According to r2SCAN+rVV10 with HSE06 band edges, an Al(100) (Fm-3m) contact on Ba2SnO4(001) (I4/mmm) (remark: this method failed a lab check: a barrier's change between two metals on one substrate) has a Schottky barrier Φn of 0.969 eV and a Schottky barrier Φp of 3.45 eV. At the r2SCAN+rVV10 with HSE06 band edges level, an AuZn(110) (Pm-3m) contact on InGaSb2(100) (P-4m2) [zincblende (110)] (remark: this method failed a lab check: a barrier's change between two metals on one substrate) shows a Schottky barrier Φn of -0.0493 eV and a Schottky barrier Φp of 0.162 eV. At the r2SCAN with HSE06 band edges level, the Zn/CdS(10-10) metal-semiconductor junction (remark: this method failed a lab check: a barrier's change between two contacts on one III–V crystal; this method failed a lab check: a barrier's change between two nitrides or other such compounds on Si or Ge) shows a Schottky barrier Φn of 0.247 eV and a Schottky barrier Φp of 1.92 eV. According to r2SCAN+rVV10 with HSE06 band edges, a Mo3Ga(111) (Pm-3n) contact on Ge(111) (Fd-3m) (remark: this method failed a lab check: a barrier's change between two metals on one substrate) has a Schottky barrier Φn of 0.531 eV and a Schottky barrier Φp of 0.140 eV. At the r2SCAN+rVV10 with HSE06 band edges level, a TiSi(001) (Pnma) contact on BaMoO4(112) (I41/a), coincidence cell 2 (remark: this method failed a lab check: a barrier's change between two metals on one substrate) shows a Schottky barrier Φn of 0.827 eV and a Schottky barrier Φp of 4.70 eV. According to r2SCAN+rVV10 with HSE06 band edges, Fd-3m LaMg2(111) on R-3c LaAlO3(0001) (remark: this method failed a lab check: a barrier's change between two metals on one substrate) has a Schottky barrier Φn of 0.893 eV and a Schottky barrier Φp of 4.35 eV. At the r2SCAN+rVV10 with HSE06 band edges level, a BaAg5(0001) (P6/mmm) contact on C(111) (Fd-3m) (remark: this method failed a lab check: a barrier's change between two metals on one substrate) shows a Schottky barrier Φn of 4.08 eV and a Schottky barrier Φp of 1.23 eV. According to r2SCAN+rVV10 with HSE06 band edges, a Mg(0001) (P63/mmc) contact on PbTiO3(100) (P4mm) (remark: this method failed a lab check: a barrier's change between two metals on one substrate) has a Schottky barrier Φn of 0.178 eV and a Schottky barrier Φp of 2.68 eV. At the r2SCAN+rVV10 with HSE06 band edges level, a Pd2Si(10-10) (P-62m) contact on CaPdF6(12-32) (R-3) (remark: this method failed a lab check: a barrier's change between two metals on one substrate) shows a Schottky barrier Φn of 0.742 eV and a Schottky barrier Φp of 3.69 eV. Experiment gives Pt on HfO2 a Schottky barrier for electrons of 3.3 eV (film, from band gap minus valence band offset, XPS). According to r2SCAN+rVV10 with HSE06 band edges, Pt(001) on a HfO2(001) (tetragonal zirconia type) substrate has a Schottky barrier Φn of 2.67 eV. At the r2SCAN+rVV10 with HSE06 band edges level, a PtSi(101) (Pnma) contact on CdZnTe2(100) (P-4m2) [zincblende (110)] (remark: this method failed a lab check: a barrier's change between two metals on one substrate) shows a Schottky barrier Φn of 0.865 eV and a Schottky barrier Φp of 0.664 eV. According to r2SCAN+rVV10 with HSE06 band edges, Ir(111) on a HfO2(110) (polar orthorhombic hafnia type) substrate has a Schottky barrier Φn of 3.21 eV. According to r2SCAN+rVV10 with HSE06 band edges, Fm-3m Ir(110) on F-43m GaP(110) (remark: this method failed a lab check: a barrier's change between two metals on one substrate) has a Schottky barrier Φn of 1.11 eV and a Schottky barrier Φp of 1.11 eV. According to r2SCAN+rVV10 with HSE06 band edges, the Pt(100)/monolayer PtSe2 contact (remark: this method failed a lab check: a barrier's change between two contacts, against spectra) has a Schottky barrier Φn of 1.12 eV and a Schottky barrier Φp of 0.619 eV. According to r2SCAN+rVV10 with HSE06 band edges, the Hf(10-10)/monolayer MoSi2N4 contact (remark: this method failed a lab check: a barrier's change between two contacts, against spectra) has a Schottky barrier Φn of -0.0353 eV and a Schottky barrier Φp of 2.41 eV. At the r2SCAN+rVV10 with HSE06 band edges level, a Ti2InN(0001) (P63/mmc) contact on Zn2SnO4(101) (Imma) [spinel (111)] (remark: this method failed a lab check: a barrier's change between two metals on one substrate) shows a Schottky barrier Φn of -0.560 eV and a Schottky barrier Φp of 3.38 eV.